Calculated properties

Q: What does r2SCAN+U shifted to the HSE06 gap give for dimanganese trisulfate (Mn2(SO4)3) [R-3]?
A: The zero-frequency electronic refractive index is 2.14, the high-frequency relative permittivity is 4.56, the real part of the complex refractive index at 589 nm is 1.53, the static electronic birefringence is 0.102, the optical anisotropy Δn (589 nm) is 0.380 and the photon energy hν at the 1 per micron onset of direct absorption is 1.69 eV.

Q: What does r2SCAN shifted to the HSE06 gap+SOC give for BaPbSe2 [Pmm2]?
A: The zero-frequency electronic refractive index is 3.13, the high-frequency relative permittivity is 9.80, the real part of the complex refractive index at 589 nm is 3.82, the static electronic birefringence is 0.280, the optical anisotropy Δn (589 nm) is 0.743 and the photon energy hν at the 1 per micron onset of direct absorption is 1.04 eV.

Task: estimate the r2SCAN+U shifted to the HSE06 gap result for Mg3Mn2Si4O14 [C2/c].
Answer: zero-frequency electronic refractive index 1.71, high-frequency relative permittivity 2.94, real part of the complex refractive index at 589 nm 1.74, static electronic birefringence 0.050, optical anisotropy Δn (589 nm) 0.058 and reciprocal dispersive power 38

Task: estimate the r2SCAN shifted to the HSE06 gap result for Ba2LiO6Pu [Fm-3m].
Answer: zero-frequency electronic refractive index 2.13, high-frequency relative permittivity 4.55, real part of the complex refractive index at 589 nm 2.22, reciprocal dispersive power 15, photon energy hν at the 1 per micron onset of direct absorption 3.36 eV and calculated absorption onset relative to the band gap 0.06 eV

Q: What does r2SCAN+U shifted to the HSE06 gap give for Mg(VO)2(PO4)2 [C2]?
A: The zero-frequency electronic refractive index is 1.74, the high-frequency relative permittivity is 3.03, the real part of the complex refractive index at 589 nm is 1.76, the static electronic birefringence is 0.119, the optical anisotropy Δn (589 nm) is 0.125 and the reciprocal dispersive power is 43.

Task: estimate the r2SCAN+rVV10 shifted to the HSE06 gap result for C11H15N3O3 [P-1].
Answer: zero-frequency electronic refractive index 1.72, high-frequency relative permittivity 2.94, real part of the complex refractive index at 589 nm 1.76, static electronic birefringence 0.370, optical anisotropy Δn (589 nm) 0.439 and reciprocal dispersive power 19

Q: What does r2SCAN shifted to the HSE06 gap give for HIN2Sr4 [R-3m]?
A: The zero-frequency electronic refractive index is 2.21, the high-frequency relative permittivity is 4.86, the real part of the complex refractive index at 589 nm is 2.36, the static electronic birefringence is 0.061, the optical anisotropy Δn (589 nm) is 0.091 and the reciprocal dispersive power is 8.8.

Task: estimate the r2SCAN shifted to the HSE06 gap result for K2O8Ru3 [C2/m].
Answer: zero-frequency electronic refractive index 2.92, high-frequency relative permittivity 8.54, real part of the complex refractive index at 589 nm 2.60, static electronic birefringence 1.494, optical anisotropy Δn (589 nm) 1.098 and photon energy hν at the 1 per micron onset of direct absorption 1.47 eV

Task: estimate the r2SCAN+rVV10 shifted to the HSE06 gap result for CdPb3Se4 [R-3m].
Answer: zero-frequency electronic refractive index 3.84, high-frequency relative permittivity 14.8, real part of the complex refractive index at 589 nm 5.34, static electronic birefringence 0.122, optical anisotropy Δn (589 nm) 0.133 and photon energy hν at the 1 per micron onset of direct absorption 1.57 eV

Task: estimate the r2SCAN shifted to the HSE06 gap+SOC result for At3FrGe [R3m].
Answer: zero-frequency electronic refractive index 3.30, high-frequency relative permittivity 10.9, real part of the complex refractive index at 589 nm 2.88, static electronic birefringence 0.034, optical anisotropy Δn (589 nm) 0.207 and photon energy hν at the 1 per micron onset of direct absorption 0.52 eV

Q: What does r2SCAN shifted to the HSE06 gap give for CdO2Zn [P2_1]?
A: The zero-frequency electronic refractive index is 2.22, the high-frequency relative permittivity is 4.94, the real part of the complex refractive index at 589 nm is 2.32, the static electronic birefringence is 0.043, the optical anisotropy Δn (589 nm) is 0.068 and the photon energy hν at the 1 per micron onset of direct absorption is 1.51 eV.

Q: What does r2SCAN+rVV10 shifted to the HSE06 gap give for lithium tetraselenophosphate (Li3PSe4) [P-43m]?
A: The zero-frequency electronic refractive index is 1.90, the high-frequency relative permittivity is 3.60, the real part of the complex refractive index at 589 nm is 1.96, the reciprocal dispersive power is 20, the photon energy hν at the 1 per micron onset of direct absorption is 3.81 eV and the calculated absorption onset relative to the band gap is 0.82 eV.

Q: What does r2SCAN+U shifted to the HSE06 gap give for MnO7P2 [P-1]?
A: The zero-frequency electronic refractive index is 1.91, the high-frequency relative permittivity is 3.64, the real part of the complex refractive index at 589 nm is 1.99, the static electronic birefringence is 0.113, the optical anisotropy Δn (589 nm) is 0.148 and the reciprocal dispersive power is 14.

Q: What does r2SCAN shifted to the HSE06 gap give for scandium oxide fluoride (ScOF) [Pnma]?
A: The zero-frequency electronic refractive index is 1.83, the high-frequency relative permittivity is 3.35, the real part of the complex refractive index at 589 nm is 1.85, the static electronic birefringence is 0.051, the optical anisotropy Δn (589 nm) is 0.055 and the reciprocal dispersive power is 50.

Q: What does r2SCAN+U shifted to the HSE06 gap give for FeW(PO4)2 [P21/m]?
A: The zero-frequency electronic refractive index is 1.83, the high-frequency relative permittivity is 3.35, the real part of the complex refractive index at 589 nm is 1.86, the static electronic birefringence is 0.035, the optical anisotropy Δn (589 nm) is 0.048 and the photon energy hν at the 1 per micron onset of direct absorption is 3.53 eV.

Q: What does r2SCAN+U shifted to the HSE06 gap give for CrCsO8W2 [P-3m1]?
A: The zero-frequency electronic refractive index is 1.79, the high-frequency relative permittivity is 3.19, the real part of the complex refractive index at 589 nm is 1.82, the static electronic birefringence is 0.006, the optical anisotropy Δn (589 nm) is 0.002 and the reciprocal dispersive power is 35.